Relaxed structures from a DFT study of atomic Cl on the ferromagnetic Ni(111) surface; 2.1 Cl atoms/nm²

They can include metastable forms, forms that only their symmetry keeps from distorting, and reference structures, such as a clean host or a free molecule. Many lattices were held, and may come from another functional. Learned potentials proposed many of the starting structures, and made any amorphous part.

A slab (1 Cl and 54 Ni atoms, net moment 32.4 μB), relaxed in rev-vdW-DF2 with the first 18 atoms held:
55
Lattice="7.4071 0 0 -3.7035 6.4147 0 0 0 23.6" pbc="T T F"
Ni 0 1.425 5.5
Ni 2.469 1.425 5.5
Ni 4.938 1.425 5.5
Ni -1.234 3.564 5.5
Ni 1.234 3.564 5.5
Ni 3.703 3.564 5.5
Ni -2.469 5.702 5.5
Ni 0 5.702 5.5
Ni 2.469 5.702 5.5
Ni 1.234 0.713 7.516
Ni 3.704 0.713 7.516
Ni 6.172 0.713 7.516
Ni 0 2.851 7.516
Ni 2.469 2.851 7.516
Ni 4.938 2.851 7.516
Ni -1.234 4.989 7.516
Ni 1.234 4.989 7.516
Ni 3.704 4.989 7.516
Ni -0.001 0.001 9.533
Ni 2.47 0.001 9.533
Ni 4.938 0.001 9.532
Ni 1.235 2.137 9.534
Ni 3.704 2.138 9.532
Ni 6.172 2.138 9.532
Ni -2.469 4.275 9.533
Ni -0.001 4.277 9.534
Ni 2.47 4.277 9.534
Ni -2.469 5.702 11.548
Ni 0 1.428 11.557
Ni 2.469 1.428 11.557
Ni 4.938 1.425 11.555
Ni -1.233 3.562 11.557
Ni 1.234 3.564 11.556
Ni 3.701 3.562 11.557
Ni 0.002 5.701 11.557
Ni 2.466 5.701 11.557
Ni 1.234 0.715 13.563
Ni 3.709 0.716 13.576
Ni 6.166 0.716 13.576
Ni -0.011 2.845 13.59
Ni 2.48 2.844 13.59
Ni 4.938 2.844 13.576
Ni -1.232 4.988 13.563
Ni 1.234 5.002 13.59
Ni 3.701 4.988 13.563
Ni -2.469 4.302 15.548
Ni -3.682 6.402 15.547
Ni -1.257 6.402 15.548
Ni 1.235 2.14 15.561
Ni -1.194 2.162 15.616
Ni 3.664 2.162 15.616
Ni 0.001 4.276 15.561
Ni 2.468 4.275 15.561
Ni 1.235 6.368 15.616
Cl 4.939 1.425 17.352

A slab (1 Cl and 54 Ni atoms, net moment 32.6 μB), relaxed in rev-vdW-DF2 with the first 18 atoms held:
55
Lattice="7.4071 0 0 -3.7035 6.4147 0 0 0 23.6" pbc="T T F"
Ni 0 1.425 5.5
Ni 2.469 1.425 5.5
Ni 4.938 1.425 5.5
Ni -1.234 3.564 5.5
Ni 1.234 3.564 5.5
Ni 3.703 3.564 5.5
Ni -2.469 5.702 5.5
Ni 0 5.702 5.5
Ni 2.469 5.702 5.5
Ni 1.234 0.713 7.516
Ni 3.704 0.713 7.516
Ni 6.172 0.713 7.516
Ni 0 2.851 7.516
Ni 2.469 2.851 7.516
Ni 4.938 2.851 7.516
Ni -1.234 4.989 7.516
Ni 1.234 4.989 7.516
Ni 3.704 4.989 7.516
Ni 0 0 9.53
Ni 2.469 0 9.53
Ni 4.938 0.001 9.531
Ni 1.234 2.138 9.53
Ni 3.704 2.139 9.533
Ni 6.171 2.139 9.534
Ni -0.001 4.276 9.531
Ni 2.47 4.276 9.531
Ni 4.938 4.275 9.534
Ni -0.001 1.426 11.545
Ni 2.469 1.426 11.545
Ni 1.234 3.563 11.546
Ni -2.469 5.702 11.545
Ni -0.002 5.703 11.546
Ni 2.469 5.703 11.546
Ni 4.937 1.424 11.554
Ni -1.233 3.565 11.554
Ni 3.702 3.565 11.554
Ni 1.233 4.989 13.544
Ni 1.234 0.713 13.551
Ni 3.7 0.723 13.569
Ni 6.174 0.722 13.569
Ni -0.008 2.844 13.569
Ni 2.475 2.844 13.569
Ni 4.937 2.852 13.57
Ni -1.245 4.987 13.569
Ni 3.712 4.987 13.569
Ni 0.004 0.004 15.542
Ni 2.463 0.004 15.542
Ni 1.234 2.133 15.542
Ni 0.022 4.29 15.533
Ni 2.445 4.29 15.533
Ni 1.234 6.389 15.534
Ni -1.211 2.124 15.612
Ni 3.678 2.124 15.612
Ni -2.47 4.307 15.614
Cl 4.937 2.856 17.376

A slab (1 Cl and 54 Ni atoms, net moment 32.6 μB), relaxed in rev-vdW-DF2 with the first 18 atoms held:
55
Lattice="7.4071 0 0 -3.7035 6.4147 0 0 0 23.6" pbc="T T F"
Ni 0 1.425 5.5
Ni 2.469 1.425 5.5
Ni 4.938 1.425 5.5
Ni -1.234 3.564 5.5
Ni 1.234 3.564 5.5
Ni 3.703 3.564 5.5
Ni -2.469 5.702 5.5
Ni 0 5.702 5.5
Ni 2.469 5.702 5.5
Ni 1.234 0.713 7.516
Ni 3.704 0.713 7.516
Ni 6.172 0.713 7.516
Ni 0 2.851 7.516
Ni 2.469 2.851 7.516
Ni 4.938 2.851 7.516
Ni -1.234 4.989 7.516
Ni 1.234 4.989 7.516
Ni 3.704 4.989 7.516
Ni 0 0 9.532
Ni 2.47 0.001 9.535
Ni 4.937 0.001 9.535
Ni 1.236 2.138 9.532
Ni 3.703 2.137 9.535
Ni 6.171 2.138 9.532
Ni -2.469 4.277 9.532
Ni 0 4.278 9.532
Ni 2.469 4.277 9.532
Ni 0 1.425 11.553
Ni 2.467 1.427 11.561
Ni 4.94 1.427 11.561
Ni -1.235 3.565 11.553
Ni 1.235 3.565 11.553
Ni 3.703 3.564 11.553
Ni -2.469 5.702 11.553
Ni 0 5.7 11.561
Ni 2.469 5.702 11.553
Ni 1.242 0.706 13.58
Ni 3.704 0.713 13.578
Ni 6.165 0.706 13.58
Ni 2.479 2.849 13.58
Ni 4.928 2.849 13.58
Ni 0 2.852 13.556
Ni -1.237 5 13.581
Ni 1.237 5 13.58
Ni 3.704 4.99 13.563
Ni -1.21 2.153 15.547
Ni 1.212 2.153 15.547
Ni 0.001 4.251 15.547
Ni 3.704 2.169 15.625
Ni 2.475 4.28 15.557
Ni 4.933 4.28 15.557
Ni -1.26 6.401 15.625
Ni 1.261 6.401 15.625
Ni 3.704 6.41 15.556
Cl 3.704 0.714 17.39

A slab (1 Cl and 54 Ni atoms, net moment 32.4 μB), relaxed in rev-vdW-DF2 with the first 18 atoms held:
55
Lattice="7.4071 0 0 -3.7035 6.4147 0 0 0 23.6" pbc="T T F"
Ni 0 1.425 5.5
Ni 2.469 1.425 5.5
Ni 4.938 1.425 5.5
Ni -1.234 3.564 5.5
Ni 1.234 3.564 5.5
Ni 3.703 3.564 5.5
Ni -2.469 5.702 5.5
Ni 0 5.702 5.5
Ni 2.469 5.702 5.5
Ni 1.234 0.713 7.516
Ni 3.704 0.713 7.516
Ni 6.172 0.713 7.516
Ni 0 2.851 7.516
Ni 2.469 2.851 7.516
Ni 4.938 2.851 7.516
Ni -1.234 4.989 7.516
Ni 1.234 4.989 7.516
Ni 3.704 4.989 7.516
Ni 0.001 0.001 9.532
Ni 2.469 0.001 9.531
Ni 4.937 0.001 9.532
Ni -1.234 2.137 9.533
Ni 1.236 2.138 9.531
Ni 3.703 2.138 9.531
Ni -2.47 4.277 9.533
Ni 0.001 4.277 9.533
Ni 2.469 4.275 9.532
Ni 2.469 1.426 11.549
Ni 2.469 5.702 11.541
Ni 0.001 1.428 11.55
Ni 4.938 1.428 11.55
Ni -1.234 3.564 11.55
Ni 1.233 3.562 11.55
Ni 3.706 3.562 11.55
Ni -2.466 5.701 11.55
Ni -0.002 5.701 11.55
Ni 1.241 0.717 13.568
Ni 3.698 0.717 13.568
Ni 6.173 0.715 13.554
Ni 0.012 2.845 13.58
Ni 2.47 2.844 13.568
Ni 4.928 2.845 13.58
Ni -1.234 5.002 13.58
Ni 1.233 4.988 13.554
Ni 3.706 4.988 13.554
Ni -1.234 2.141 15.549
Ni -2.466 4.276 15.549
Ni 0 4.276 15.549
Ni 2.47 4.302 15.537
Ni 1.258 6.403 15.537
Ni 3.683 6.403 15.537
Ni 1.196 2.162 15.606
Ni 3.744 2.162 15.607
Ni -1.233 6.37 15.606
Cl 2.47 1.426 17.342

A slab (1 Cl and 54 Ni atoms, net moment 32.2 μB), relaxed in rev-vdW-DF2 with the first 18 atoms held:
55
Lattice="7.4071 0 0 -3.7035 6.4147 0 0 0 23.6" pbc="T T F"
Ni 0 1.425 5.5
Ni 2.469 1.425 5.5
Ni 4.938 1.425 5.5
Ni -1.234 3.564 5.5
Ni 1.234 3.564 5.5
Ni 3.703 3.564 5.5
Ni -2.469 5.702 5.5
Ni 0 5.702 5.5
Ni 2.469 5.702 5.5
Ni 1.234 0.713 7.516
Ni 3.704 0.713 7.516
Ni 6.172 0.713 7.516
Ni 0 2.851 7.516
Ni 2.469 2.851 7.516
Ni 4.938 2.851 7.516
Ni -1.234 4.989 7.516
Ni 1.234 4.989 7.516
Ni 3.704 4.989 7.516
Ni 0.002 0.004 9.532
Ni 2.465 0.002 9.523
Ni 4.936 0.005 9.528
Ni 1.231 2.134 9.532
Ni 3.702 2.136 9.539
Ni -2.468 4.277 9.539
Ni -0.006 4.275 9.529
Ni 2.471 4.274 9.521
Ni 6.169 2.139 9.551
Ni 1.222 3.524 11.506
Ni 3.723 3.551 11.547
Ni -0.033 5.719 11.521
Ni 2.498 5.729 11.502
Ni -0.004 1.427 11.581
Ni 2.467 1.411 11.56
Ni 4.93 1.423 11.587
Ni -1.237 3.569 11.589
Ni -2.456 5.709 11.56
Cl 1.509 4.849 13.401
Ni 1.219 0.721 13.608
Ni 3.676 0.727 13.618
Ni 6.159 0.75 13.649
Ni -0.044 2.835 13.649
Ni 2.482 2.792 13.585
Ni 4.934 2.851 13.61
Ni -1.256 5.001 13.62
Ni 3.769 5.001 13.586
Ni 2.443 0.013 15.602
Ni 7.361 0.014 15.64
Ni 3.666 2.139 15.625
Ni 1.2 2.172 15.639
Ni 2.355 4.343 15.627
Ni 4.918 4.306 15.629
Ni 4.881 0.065 15.701
Ni 6.131 2.162 15.659
Ni -0.083 4.291 15.695
Ni 3.584 3.624 17.366

A slab (1 Cl and 54 Ni atoms, net moment 31.8 μB), relaxed in rev-vdW-DF2 with the first 18 atoms held:
55
Lattice="7.4071 0 0 -3.7035 6.4147 0 0 0 23.6" pbc="T T F"
Ni 0 1.425 5.5
Ni 2.469 1.425 5.5
Ni 4.938 1.425 5.5
Ni -1.234 3.564 5.5
Ni 1.234 3.564 5.5
Ni 3.703 3.564 5.5
Ni -2.469 5.702 5.5
Ni 0 5.702 5.5
Ni 2.469 5.702 5.5
Ni 1.234 0.713 7.516
Ni 3.704 0.713 7.516
Ni 6.172 0.713 7.516
Ni 0 2.851 7.516
Ni 2.469 2.851 7.516
Ni 4.938 2.851 7.516
Ni -1.234 4.989 7.516
Ni 1.234 4.989 7.516
Ni 3.704 4.989 7.516
Ni 0.004 0.002 9.542
Ni 2.436 0.02 9.516
Ni 4.965 0.025 9.501
Ni -1.234 2.137 9.548
Ni 1.237 2.13 9.542
Ni -0.003 4.241 9.489
Ni 2.487 4.267 9.538
Ni 3.702 2.138 9.558
Ni 4.935 4.278 9.554
Cl 0.19 5.511 11.433
Ni 0.001 1.424 11.582
Ni 2.459 1.442 11.59
Ni 4.949 1.466 11.598
Ni -1.259 3.544 11.601
Ni 1.269 3.507 11.594
Ni 3.712 3.561 11.593
Ni -2.502 5.711 11.589
Ni 2.514 5.709 11.59
Ni 1.24 0.713 13.613
Ni 6.17 0.717 13.628
Ni -0.002 2.849 13.636
Ni 2.478 2.848 13.624
Ni 4.938 2.853 13.625
Ni 3.707 4.986 13.621
Ni 3.702 0.732 13.654
Ni -1.254 4.987 13.663
Ni 1.25 4.981 13.682
Ni 0.002 0 15.631
Ni 2.468 0.003 15.63
Ni 4.94 0.003 15.636
Ni 1.239 2.141 15.636
Ni 3.706 2.107 15.642
Ni 6.169 2.142 15.644
Ni -2.442 4.293 15.644
Ni -0.001 4.276 15.64
Ni 2.447 4.291 15.647
Ni 3.714 3.553 17.403
